First-principles data

formula	space group	theory	theoretical E_gap [eV]
Y2AuAlO5 (yttrium gold aluminum oxide)	P31m	HSE06	3.78
Pt2Zn intermetallic	Pmma	PBEsol	0.00
Sr9Bi2Te6	P-1	HSE06	1.54
NaLi4CuSb2 (sodium lithium copper antimonide)	R3m	HSE06	1.06
Li12 Mo6 O23 Se1	P1	HSE06	4.07
As1 Cu3 Te4	I-42m	HSE06	0.00
Ni17Ga6O26 (nickel gallium oxide)	P1	r2SCAN+U	2.73
Cs1 P3 Si13	Pmmn	HSE06	0.95
As2 K3 Li1 Mg1 Ni1 S2	P2221	HSE06	1.45
Sb7 Se17 Ti4	P1	r2SCAN+D4	0.00
AlSiTe3	P-31m	HSE06	1.72
RbGa3 intermetallic	I-4m2	HSE06	0.55
Sr3Cu3Mn2O4S3	Pmm2	HSE06	0.00
As1 In3 P2	Cc	G0W0 with spin-orbit coupling	0.99
I2 Si1	Pnma	HSE06	1.75
Na2LiSb (sodium lithium antimonide)	F-43m	HSE06 with spin-orbit coupling	1.06